With r2SCAN with a full core hole, we obtain for an O atom (of a hydroxyl; neighbours Zn at 2.09 Å (which has 4 O), Ga at 2.11 Å (5 O), In at 2.15 Å (5 O); H at 0.993 Å; 0.99 Å from the defect) at interstitial H (charge +1; as a hydroxyl; nearest metals Zn at 2.5 Å, In at 2.6 Å, Zn at 2.6 Å, Ga at 2.7 Å and Zn at 2.9 Å) in a-InGaZnO4 (low density, 5.53 g/cc) (remark: such values missed their lab check; a learned potential made the glass; the structure isn't a minimum in HSE06; includes a lasting rearrangement of the glass) a ΔE_onset (O K-edge XAS, relative to the same atom without the defect) of 1.68 eV and a defect-induced shift of the same atom's O K-edge absorption centroid of 1.09 eV.